## ordered Mo$_{0.5}$W$_{0.5}$Te$_{1.5}$S$_{0.5}$, ultrathin sheet
HSE06 results
computed E$_{gap}$: 1.4 eV

## monoclinic TaNbO$_{5}$ (P2$_{1}$/m, no. 11), +3.38% [100]/[010] shear strain
HSE03 results
computed E$_{gap}$: 3.2 eV